Computed values

- In2Ge2Ga2Te5Se (#38): r2SCAN meta-GGA (remark: doubtful: the cell and its end members may not have kept one structure) mixing energy relative to InGeGaTe3 and InGeGaSe3 in the I4mm structure 13.65 meV/atom